## Hf3ZrBi2P2 (space group P3m1)
r2SCAN results
bulk modulus: 118 GPa

## MgSnSr (space group P-62m)
r2SCAN results
bulk modulus: 39 GPa